First-principles data

formula  space group  system  functional  result
La2Ir2Ag  Immm  on the lattice of La2Ir2Cu  r2SCAN  average nearest-neighbor distance ⟨dNN⟩ 2.788 angstrom; average nearest-neighbor distance at the 4-coordinate Ag site 2.677 angstrom
Ba4AsBiO  I4mm  on the lattice of Ba4SbBiO  r2SCAN  average nearest-neighbor distance ⟨dNN⟩ 2.975 angstrom; average nearest-neighbor distance at the 9-coordinate As site 3.617 angstrom
Cu2ZnHfS4  I-42m  +1.6% biaxial strain in the (001) plane, other dimensions held  r2SCAN  average nearest-neighbor distance ⟨dNN⟩ 2.351 angstrom; shortest center-to-vertex distance in the S coordination polyhedron 2.337 angstrom; largest S–ligand distance in the first coordination shell 2.423 angstrom
SnHf2SiO8  Immm  on the lattice of SnGe2SiO8  r2SCAN  average nearest-neighbor distance ⟨dNN⟩ 1.818 angstrom; average nearest-neighbor distance at the 6-coordinate Hf site 1.979 angstrom
BiScS2  #15  -2.4% uniaxial strain along [010], other dimensions held  PBEsol  average nearest-neighbor distance ⟨dNN⟩ 2.573 angstrom; shortest center-to-vertex distance in the Bi coordination polyhedron 2.745 angstrom; largest Bi–ligand distance in the first coordination shell 2.745 angstrom
W2IrCo  P4/mmm  on the lattice of W2IrRh  r2SCAN  average nearest-neighbor distance ⟨dNN⟩ 2.711 angstrom; average nearest-neighbor distance at the 12-coordinate Co site 2.716 angstrom
Ni5V  #216  on the lattice of ZrNi5  r2SCAN  average nearest-neighbor distance ⟨dNN⟩ 2.483 angstrom; average nearest-neighbor distance at the 16-coordinate V site 2.787 angstrom
HfCuAgSe3  #63  on the lattice of InCuHfSe3  PBEsol  average nearest-neighbor distance ⟨dNN⟩ 2.531 angstrom; average nearest-neighbor distance at the 12-coordinate Ag site 3.191 angstrom
Al2Mg2S2Se3  #164  -4.5% uniaxial strain along [1-100], other dimensions held  HSE06+D3  average nearest-neighbor distance ⟨dNN⟩ 2.343 angstrom; shortest center-to-vertex distance in the Al coordination polyhedron 2.151 angstrom; largest Al–ligand distance in the first coordination shell 2.151 angstrom
Sr3BrCl5  #38  on the lattice of Ba3BrCl5  r2SCAN  average nearest-neighbor distance ⟨dNN⟩ 3.011 angstrom; average nearest-neighbor distance at the 9-coordinate Sr site 3.302 angstrom
ordered Ba0.75Sr0.25HfO3  #38  +3.6% biaxial strain in the (001) plane, other dimensions held  PBEsol  average nearest-neighbor distance ⟨dNN⟩ 2.262 angstrom; shortest center-to-vertex distance in the O coordination polyhedron 2.073 angstrom; largest O–ligand distance in the first coordination shell 2.152 angstrom
GaPt2Ag  #139  on the lattice of MgPt2Ga  r2SCAN  average nearest-neighbor distance ⟨dNN⟩ 2.722 angstrom; average nearest-neighbor distance at the 12-coordinate Ag site 2.770 angstrom
AlGaInN3  #156  +2% uniaxial strain along [0001], other dimensions held  r2SCAN  average nearest-neighbor distance ⟨dNN⟩ 1.959 angstrom; shortest center-to-vertex distance in the In coordination polyhedron 2.099 angstrom; largest In–ligand distance in the first coordination shell 2.219 angstrom
Nb2TaS6H3  #8  on the lattice of TaNb2Se6H3  r²SCAN+D3(BJ)  average nearest-neighbor distance ⟨dNN⟩ 2.253 angstrom; average nearest-neighbor distance at the 6-coordinate S site 2.546 angstrom
ZnLu2C  #194  on the lattice of Sc2ZnC  r2SCAN  average nearest-neighbor distance ⟨dNN⟩ 2.498 angstrom; average nearest-neighbor distance at the 3-coordinate Lu site 2.322 angstrom
ordered Cs0.5Rb0.5AgSe  #99  on the lattice of CsRbNa2Se2  r2SCAN  average nearest-neighbor distance ⟨dNN⟩ 3.085 angstrom; average nearest-neighbor distance at the 4-coordinate Ag site 2.852 angstrom
ZrZnCu2Se4  #121  +4.5% shear strain between [001] and [100]  r2SCAN  average nearest-neighbor distance ⟨dNN⟩ 2.440 angstrom; shortest center-to-vertex distance in the Zr coordination polyhedron 2.554 angstrom; largest Zr–ligand distance in the first coordination shell 2.569 angstrom
Cr2CSn  #194  on the lattice of V2CSn  PBEsol  average nearest-neighbor distance ⟨dNN⟩ 2.224 angstrom; average nearest-neighbor distance at the 3-coordinate Cr site 2.002 angstrom
PbZnSeTe  Cc  on the lattice of CdZnSeTe  PBEsol  average nearest-neighbor distance ⟨dNN⟩ 2.574 angstrom; average nearest-neighbor distance at the 4-coordinate Pb site 3.046 angstrom
C54 TiSi2  Fddd  +2.4% uniaxial strain along [100], other dimensions held  r2SCAN  average nearest-neighbor distance ⟨dNN⟩ 2.543 angstrom; shortest center-to-vertex distance in the Si coordination polyhedron 2.535 angstrom; largest Si–ligand distance in the first coordination shell 2.835 angstrom
ordered Cd0.2Hg0.4Zn0.4Se  #160  +3.6% biaxial strain in the (0001) plane, other dimensions held  r2SCAN  average nearest-neighbor distance ⟨dNN⟩ 2.597 angstrom; shortest center-to-vertex distance in the Se coordination polyhedron 2.472 angstrom; largest Se–ligand distance in the first coordination shell 2.704 angstrom
Al6TaCu  #123  on the lattice of TiTaAl6  r2SCAN  average nearest-neighbor distance ⟨dNN⟩ 2.705 angstrom; average nearest-neighbor distance at the 12-coordinate Cu site 2.790 angstrom
In2CdGeO6  #148  on the lattice of CdIn2SiO6  r2SCAN  average nearest-neighbor distance ⟨dNN⟩ 1.950 angstrom; average nearest-neighbor distance at the 6-coordinate Ge site 1.875 angstrom
AlNbSc2C  #123  on the lattice of Sc2ZrAlC  r2SCAN  average nearest-neighbor distance ⟨dNN⟩ 2.429 angstrom; average nearest-neighbor distance at the 2-coordinate Nb site 2.275 angstrom
CdSrRb2Cl6  #225  on the lattice of Cs2SrCdCl6  r2SCAN  average nearest-neighbor distance ⟨dNN⟩ 2.890 angstrom; average nearest-neighbor distance at the 12-coordinate Rb site 3.859 angstrom
BiSc2Se  #166  on the lattice of In2BiSe  PBEsol  average nearest-neighbor distance ⟨dNN⟩ 2.956 angstrom; average nearest-neighbor distance at the 6-coordinate Sc site 3.009 angstrom
TaRh  Pmma  on the lattice of MoRh  PBEsol  average nearest-neighbor distance ⟨dNN⟩ 2.643 angstrom; average nearest-neighbor distance at the 12-coordinate Ta site 2.730 angstrom
CoWGe  #186  on the lattice of NbCoGe  PBEsol  average nearest-neighbor distance ⟨dNN⟩ 2.395 angstrom; average nearest-neighbor distance at the 14-coordinate W site 2.847 angstrom
CuPtSr  #187  on the lattice of SrPtZn  r2SCAN  average nearest-neighbor distance ⟨dNN⟩ 2.779 angstrom; average nearest-neighbor distance at the 3-coordinate Cu site 2.511 angstrom
SnCuY3Se7  #173  on the lattice of La3CuSnSe7  HSE06  average nearest-neighbor distance ⟨dNN⟩ 2.578 angstrom; average nearest-neighbor distance at the 9-coordinate Y site 3.186 angstrom
alpha-Ti  P63/mmc  +1.5% biaxial strain in the (10-10) plane, other dimensions held  PBEsol  average nearest-neighbor distance ⟨dNN⟩ 2.872 angstrom; shortest center-to-vertex distance in the Ti coordination polyhedron 2.872 angstrom; largest Ti–ligand distance in the first coordination shell 2.946 angstrom
L12 SnPt3  #221  +1% biaxial strain in the (111) plane, other dimensions held  r2SCAN  average nearest-neighbor distance ⟨dNN⟩ 2.856 angstrom; shortest center-to-vertex distance in the Pt coordination polyhedron 2.856 angstrom; largest Pt–ligand distance in the first coordination shell 2.875 angstrom